First-principles data

HSE06 gives Sn on Zr's site in amorphous ZrO2 (remark: this method missed its lab check; a learned potential made the glass) a standard deviation over sites of the vertical charge transition level above the VBM, charge -1 to 0 of 0.38 eV, a standard deviation over sites of the vertical charge transition level above the VBM, charge -1 to -2 of 0.30 eV and a standard deviation over sites of the vertical charge transition level above the VBM, charge -2 to -1 of 0.12 eV.

HSE06 predicts that P on the O site (P_O) in melt-quenched amorphous La20Al20O60 (at.%) (remark: this method missed its lab check; a learned potential made the glass; only 3 of 6 sites gave a value) has a standard deviation over sites of the vertical charge transition level above the VBM, charge +1 to 0 of 0.15 eV.

HSE06 gives Ba on the Hf site (Ba_Hf) in melt-quenched amorphous Hf16.67Si16.67O66.67 (at.%) (remark: this method missed its lab check; a learned potential made the glass; only 2 of 6 sites gave a value) a standard deviation over sites of the vertical charge transition level above the VBM, charge -2 to -1 of 0.62 eV.

HSE06 predicts that the Zn interstitial (Zn_i) in melt-quenched amorphous Al40O60 (at.%) (remark: this method missed its lab check; a learned potential made the glass) has a standard deviation over sites of the vertical charge transition level above the VBM, charge +1 to +2 of 0.39 eV, a standard deviation over sites of the vertical charge transition level above the VBM, charge +1 to 0 of 0.21 eV and a standard deviation over sites of the vertical charge transition level above the VBM, charge 0 to +1 of 0.41 eV.

HSE06 predicts that C on N's site in amorphous AlN (remark: this method missed its lab check in oxides; a learned potential made the glass; often inside a band) has a standard deviation over sites of the vertical charge transition level above the VBM, charge +1 to +2 of 0.50 eV.

HSE06 predicts that Si on O's site in amorphous La2Si2O7 (remark: this method missed its lab check; a learned potential made the glass; only 2 of 6 sites gave a value) has a standard deviation over sites of the vertical charge transition level above the VBM, charge +2 to +1 of 0.01 eV.

HSE06 gives the Cu interstitial (Cu_i) in melt-quenched amorphous Ti33.33O66.67 (at.%) (remark: this method missed its lab check; a learned potential made the glass; often inside a band) a standard deviation over sites of the vertical charge transition level above the VBM, charge +2 to +3 of 0.11 eV.

HSE06 gives interstitial Al (Al_i) in melt-quenched amorphous Al25Hf12.5O62.5 (at.%) (remark: this method missed its lab check; a learned potential made the glass) a standard deviation over sites of the vertical charge transition level above the VBM, charge +2 to +3 of 0.31 eV and a standard deviation over sites of the vertical charge transition level above the VBM, charge +1 to +2 of 0.69 eV.